Computed values

At the revPBE+D3 level, Cd1 Na2 S4 Sn1 (C2) (remark: it relaxed far from the starting structure) shows a formation energy of -0.85 eV per atom.